Computed values

WMn2AlB4 (Pmmm) by PBEsol -> wavenumber of the lowest-lying optical phonon at the Brillouin zone centre (negative if imaginary) 140.5 cm^-1